DFT results

Crystal & Space group & Case & Method & Phonon thermal conductivity along c at 300 K from Boltzmann transport calculations with the HSE06 hybrid functional [W/mK] & measured \\
\hline
Ca1 O3 Sn1 & R3̄ & temperature: 300 & HSE06 & 9.13 & Ca1 O3 Sn1 (Pnma): thermal conductivity 0.03 W/(cm K) (ceramic, 337.4 K, sample density 5.08 g/cm3, water absorption 0.57%, longitudinal heat flow) \\